Computed values

compound; symmetry; case; functional; CBM depth below vacuum [eV]
rhombohedral Ca2SeTe; R-3m, no. 166; (11-20) facet, thickness t = 8.7 Å; LDA; 2.56